WTaS2Se2, nanosheet by GGA-PBEsol => work function Φ 5.62 eV
rocksalt zirconium(III) nitride by GGA-PBEsol => density of states within about 0.2 eV of the Fermi energy 0.329 states/eV per atom, average band velocity magnitude at E_F 10.30 10⁵ m/s, G_H 159.6 GPa, Hill Young's modulus E_H 400.0 GPa, second-order elastic constant C11 589.2 GPa, second-order elastic constant C12 110.4 GPa [measured: shear modulus = 160 GPa, Young's modulus = 510 GPa (fcc), C11 = 471 GPa (rock salt), C12 = 88 GPa (rock salt)]
CoPt (space group P4/mmm), in the PdPt lattice by PET-OMat-S (machine-learned potential) => lowest optical phonon frequency at Γ (imaginary shown as negative) 97.44 cm-1
ordered Mg0.75Zn0.25O (space group R-3m), under uniaxial strain of +0.5% in the [0001] direction by GGA-PBE (remark: doubtful) => tension-positive uniaxial stress 1.825 GPa
ordered Sc0.6In0.4N (space group I4/mmm), +1.5% isotropic strain within the (110) plane by GGA-PBE => effective mass of electrons 0.26 m0
cobalt monogermanide (space group Pm-3m) by SevenNet-l3i5 (machine-learned potential) => V/N 12.3 A^3/atom
potassium hexabromoselenate(IV) (space group Fm-3m), under 2 GPa pressure by PBE+D3 => theoretical min. direct gap 1.832 eV
ordered Sc0.5In0.5N (space group P4/mmm) by MS2 (remark: doubtful) => reciprocal of the direction-averaged inverse hole effective mass 0.584 m0
AlB5N6 (space group P3m1), under uniaxial strain of +2% in the [1-100] direction by GGA-PBE => strain energy 5.320 meV per atom, tension-positive uniaxial stress 12.83 GPa
ordered Ge0.5Si2.5N4 (space group I-4), +1.6% isotropic strain within the (001) plane by GGA-PBEsol (remark: doubtful) => reciprocal of the direction-averaged inverse hole effective mass 1.323 m0
ZrSiC2 (space group P3m1) by r²SCAN => lowest optical phonon frequency at Γ (imaginary shown as negative) 33.26 cm-1
inverse spinel MgGa2O4 (space group Imma), -2.4% uniaxial strain along [010] by GGA-PBE => theoretical VBM–CBM gap 2.55 eV
YAlBN3 (space group P3m1) by GGA-PBEsol => V/N 11.1 A^3/atom
BAl3As4 (space group Amm2), +3% biaxial strain in the (100) plane by HSE06@PBE => theoretical VBM–CBM gap 0.85 eV
ordered W0.75Mo0.25Se2 (space group Imm2), +2% isotropic strain within the (010) plane by PBE+D3(BJ) => V/N 20.5 A^3/atom
wurtzite aluminium nitride, -0.8% isotropic strain within the (10-10) plane by GGA-PBEsol => theoretical VBM–CBM gap 4.15 eV [measured: unstrained AlN (P63mc): band gap = 6.0 eV (direct)]